Calculations on a surface Hf atom (bonded to 5 O and N; 1.3 Å below the surface's top heavy atom; one of 4 alike) of aminated m-HfO2(001) (3.8 μ-NH2 nm⁻², 3.8 μ-OH nm⁻²) with HSE06 ΔSCF on r2SCAN+rVV10 geometries (remark: its lab check passed, but had no case like this; the surface is metastable, as it has a lower form; less sure for a transition metal in a compound) yield a hafnium 4f7/2 core-electron binding energy shift (ΔCEBE) from the same level in the substrate of -0.20 eV.
With PBEsol ΔSCF on r2SCAN+rVV10 geometries, we obtain for a Hf atom (bonded to 4 F, and to 2 O of the surface) of intact adsorbed HfF4 on amorphous SiO2 with 4.1 Si-CH3 groups/nm² (at a coverage of 0.69/nm²) (remark: not checked against measurements; one small patch, and a learned potential made the glass; less sure for a transition metal in a compound) a hafnium 4f7/2 core-electron binding energy shift (ΔCEBE) from Hf bonded to 4 F in gaseous HfF4 of -2.91 eV.